{"formula": "TiRuSi", "sg": "Ima2", "case": "r2SCAN structure, axes c < a < b", "xc": "r²SCAN + spin-orbit coupling", "G/A (ballistic) across (001) [×10¹⁵ S/m²]": 0.148, "G/A (ballistic) across (100) [×10¹⁵ S/m²]": 0.309, "G/A (ballistic) across (010) [×10¹⁵ S/m²]": 0.120, "G/A (ballistic) across (110) [×10¹⁵ S/m²]": 0.282, "G/A (ballistic) across (101) [×10¹⁵ S/m²]": 0.242, "G/A (ballistic) across (011) [×10¹⁵ S/m²]": 0.153}
{"formula": "NbCoSi", "sg": "Pnma", "case": "r2SCAN structure, axes b < a < c", "xc": "GGA-PBEsol", "G/A (ballistic) across (111) [×10¹⁵ S/m²]": 0.173}
{"formula": "rhombohedral Ge1 P3", "sg": "R-3m", "case": "relaxed using the r2SCAN functional", "xc": "HSE06", "G/A (ballistic) across (0001) [×10¹⁵ S/m²]": 0.401, "G/A (ballistic) across (10-10) [×10¹⁵ S/m²]": 0.289, "G/A (ballistic) across (11-20) [×10¹⁵ S/m²]": 0.298, "G/A (ballistic) across (10-11) [×10¹⁵ S/m²]": 0.324}
{"formula": "orthorhombic Al2 Ba3 Sn2", "sg": "Immm", "case": "crystal structure from r²SCAN, cell edges a, b, c in order of increasing length", "xc": "GGA-PBEsol", "G/A (ballistic) across (111) [×10¹⁵ S/m²]": 0.203}
{"formula": "hexagonal B1 Ni4 Y1", "sg": "P6/mmm", "xc": "r²SCAN", "remark": "not checked against measurements", "G/A (ballistic) across (0001) [×10¹⁵ S/m²]": 0.628, "G/A (ballistic) across (10-10) [×10¹⁵ S/m²]": 0.332, "G/A (ballistic) across (11-20) [×10¹⁵ S/m²]": 0.335, "G/A (ballistic) across (10-11) [×10¹⁵ S/m²]": 0.479, "average Sharvin conductance per unit area over all plane orientations [×10¹⁵ S/m²]": 0.472}
{"formula": "orthorhombic Rh1 Ta1 Te4", "sg": "Pmn2_1", "case": "crystal structure from r²SCAN, cell edges a, b, c in order of increasing length", "xc": "LAK", "remark": "without dispersion, so weakly bound layers or chains may lie too far apart; its Fermi surface is small, so slight doping could change this greatly", "G/A (ballistic) across (111) [×10¹⁵ S/m²]": 0.0519}
{"formula": "AuCd-type MoIr", "xc": "LAK", "remark": "not checked against measurements", "G/A (ballistic) across (001) [×10¹⁵ S/m²]": 0.887, "G/A (ballistic) across (100) [×10¹⁵ S/m²]": 1.09, "G/A (ballistic) across (010) [×10¹⁵ S/m²]": 1.12, "G/A (ballistic) across (110) [×10¹⁵ S/m²]": 1.15, "G/A (ballistic) across (101) [×10¹⁵ S/m²]": 1.04, "G/A (ballistic) across (011) [×10¹⁵ S/m²]": 1.09}
{"formula": "Cu2ScAl", "sg": "Fm-3m", "xc": "r²SCAN + spin-orbit coupling", "remark": "not checked against measurements", "G/A (ballistic) across (001) [×10¹⁵ S/m²]": 0.570, "G/A (ballistic) across (110) [×10¹⁵ S/m²]": 0.594, "G/A (ballistic) across (111) [×10¹⁵ S/m²]": 0.635, "average Sharvin conductance per unit area over all plane orientations [×10¹⁵ S/m²]": 0.604}
{"formula": "cubic C1 Lu3 Sn1", "sg": "Pm-3m", "case": "relaxed using the r2SCAN functional", "xc": "LAK", "G/A (ballistic) across (001) [×10¹⁵ S/m²]": 0.379, "G/A (ballistic) across (110) [×10¹⁵ S/m²]": 0.338, "G/A (ballistic) across (111) [×10¹⁵ S/m²]": 0.335}
{"formula": "orthorhombic In4 Rh2 Zr5", "sg": "Pbam", "case": "geometry optimized at the r²SCAN level, axis convention c < a < b", "xc": "r²SCAN", "G/A (ballistic) across (111) [×10¹⁵ S/m²]": 0.332}
{"formula": "theta-TaN", "sg": "P-6m2", "xc": "LAK", "remark": "not checked against measurements", "G/A (ballistic) across (0001) [×10¹⁵ S/m²]": 0.0180, "G/A (ballistic) across (10-10) [×10¹⁵ S/m²]": 0.0288, "G/A (ballistic) across (11-20) [×10¹⁵ S/m²]": 0.0288, "G/A (ballistic) across (10-11) [×10¹⁵ S/m²]": 0.0248, "average Sharvin conductance per unit area over all plane orientations [×10¹⁵ S/m²]": 0.0256}
{"formula": "YNi2Si2", "sg": "I4/mmm", "xc": "r²SCAN + spin-orbit coupling", "remark": "not checked against measurements", "G/A (ballistic) across (001) [×10¹⁵ S/m²]": 0.780, "G/A (ballistic) across (100) [×10¹⁵ S/m²]": 0.667, "G/A (ballistic) across (110) [×10¹⁵ S/m²]": 0.639, "G/A (ballistic) across (101) [×10¹⁵ S/m²]": 0.710, "G/A (ballistic) across (111) [×10¹⁵ S/m²]": 0.667, "average Sharvin conductance per unit area over all plane orientations [×10¹⁵ S/m²]": 0.721}
{"formula": "orthorhombic Au1 Y1", "sg": "Cmcm", "case": "r2SCAN-relaxed structure, a < c < b", "xc": "r²SCAN", "G/A (ballistic) across (111) [×10¹⁵ S/m²]": 0.505}
{"formula": "NaTl", "sg": "Fd-3m", "case": "r2SCAN structure", "xc": "r²SCAN + spin-orbit coupling", "remark": "the lattice has imaginary phonons at 295 K in one or more functionals", "G/A (ballistic) across (001) [×10¹⁵ S/m²]": 0.0931, "G/A (ballistic) across (110) [×10¹⁵ S/m²]": 0.0960, "G/A (ballistic) across (111) [×10¹⁵ S/m²]": 0.0994}
{"formula": "orthorhombic Ca1 Cd2", "sg": "Imma", "case": "crystal structure from r²SCAN, cell edges a, b, c in order of increasing length", "xc": "HSE06", "G/A (ballistic) across (001) [×10¹⁵ S/m²]": 0.513, "G/A (ballistic) across (100) [×10¹⁵ S/m²]": 0.489, "G/A (ballistic) across (010) [×10¹⁵ S/m²]": 0.534, "G/A (ballistic) across (110) [×10¹⁵ S/m²]": 0.511, "G/A (ballistic) across (101) [×10¹⁵ S/m²]": 0.511, "G/A (ballistic) across (011) [×10¹⁵ S/m²]": 0.534}
{"formula": "hexagonal Cu1 La1 Sn1", "sg": "P6_3/mmc", "case": "relaxed using the r2SCAN functional", "xc": "LAK", "G/A (ballistic) across (0001) [×10¹⁵ S/m²]": 0.0768, "G/A (ballistic) across (10-10) [×10¹⁵ S/m²]": 0.143, "G/A (ballistic) across (11-20) [×10¹⁵ S/m²]": 0.146, "G/A (ballistic) across (10-11) [×10¹⁵ S/m²]": 0.137}
{"formula": "tetragonal Ga1 Zr2", "sg": "I4/mcm", "case": "relaxed using the r2SCAN functional", "xc": "r²SCAN + spin-orbit coupling", "G/A (ballistic) across (001) [×10¹⁵ S/m²]": 0.668, "G/A (ballistic) across (100) [×10¹⁵ S/m²]": 0.519, "G/A (ballistic) across (110) [×10¹⁵ S/m²]": 0.511, "G/A (ballistic) across (101) [×10¹⁵ S/m²]": 0.678, "G/A (ballistic) across (111) [×10¹⁵ S/m²]": 0.644}
{"formula": "antifluorite Ir2P", "xc": "r²SCAN + spin-orbit coupling", "remark": "not checked against measurements; the lattice has imaginary phonons at 295 K in one or more functionals", "G/A (ballistic) across (001) [×10¹⁵ S/m²]": 0.797, "G/A (ballistic) across (110) [×10¹⁵ S/m²]": 0.794, "G/A (ballistic) across (111) [×10¹⁵ S/m²]": 0.812, "average Sharvin conductance per unit area over all plane orientations [×10¹⁵ S/m²]": 0.796}
{"formula": "orthorhombic Te3 Y1", "sg": "Cmcm", "case": "r2SCAN-relaxed structure, a < c < b", "xc": "GGA-PBEsol", "remark": "without dispersion, so weakly bound layers or chains may lie too far apart", "G/A (ballistic) across (111) [×10¹⁵ S/m²]": 0.412}
{"formula": "tetragonal Mg2 Rh1", "sg": "I4/mmm", "xc": "GGA-PBEsol", "remark": "not checked against measurements", "G/A (ballistic) across (001) [×10¹⁵ S/m²]": 0.642, "G/A (ballistic) across (100) [×10¹⁵ S/m²]": 0.570, "G/A (ballistic) across (110) [×10¹⁵ S/m²]": 0.504, "G/A (ballistic) across (101) [×10¹⁵ S/m²]": 0.561, "G/A (ballistic) across (111) [×10¹⁵ S/m²]": 0.524, "average Sharvin conductance per unit area over all plane orientations [×10¹⁵ S/m²]": 0.576}
{"formula": "rhombohedral Rh3 Sc1 Si7", "sg": "R-3c", "case": "relaxed using the r2SCAN functional", "xc": "r²SCAN", "G/A (ballistic) across (0001) [×10¹⁵ S/m²]": 0.0773, "G/A (ballistic) across (10-10) [×10¹⁵ S/m²]": 0.135, "G/A (ballistic) across (11-20) [×10¹⁵ S/m²]": 0.133, "G/A (ballistic) across (10-11) [×10¹⁵ S/m²]": 0.132}
{"formula": "tetragonal Al1 P1 Pt5", "sg": "P4/mmm", "case": "relaxed using the r2SCAN functional", "xc": "GGA-PBEsol", "G/A (ballistic) across (001) [×10¹⁵ S/m²]": 0.211, "G/A (ballistic) across (100) [×10¹⁵ S/m²]": 0.177, "G/A (ballistic) across (110) [×10¹⁵ S/m²]": 0.180, "G/A (ballistic) across (101) [×10¹⁵ S/m²]": 0.192, "G/A (ballistic) across (111) [×10¹⁵ S/m²]": 0.185}
{"formula": "Heusler Ni2HfAl", "sg": "Fm-3m", "xc": "LAK", "remark": "not checked against measurements", "G/A (ballistic) across (001) [×10¹⁵ S/m²]": 0.671, "G/A (ballistic) across (110) [×10¹⁵ S/m²]": 0.770, "G/A (ballistic) across (111) [×10¹⁵ S/m²]": 0.830, "average Sharvin conductance per unit area over all plane orientations [×10¹⁵ S/m²]": 0.768}
{"formula": "Y5Si3H", "sg": "P63/mcm", "case": "r2SCAN structure", "xc": "r²SCAN + spin-orbit coupling", "remark": "a lower, magnetic state may exist", "G/A (ballistic) across (0001) [×10¹⁵ S/m²]": 0.295, "G/A (ballistic) across (10-10) [×10¹⁵ S/m²]": 0.194, "G/A (ballistic) across (11-20) [×10¹⁵ S/m²]": 0.195, "G/A (ballistic) across (10-11) [×10¹⁵ S/m²]": 0.263}